We ran r2SCAN+rVV10 on NaAs2S3 (Cm) and found that its density-of-states mass md* for holes is 2.7 m0, its Nv at 300 K is 1.1e+20 per cm³ and its valence-band separation Ev1 − Ev2 is 0.61 eV.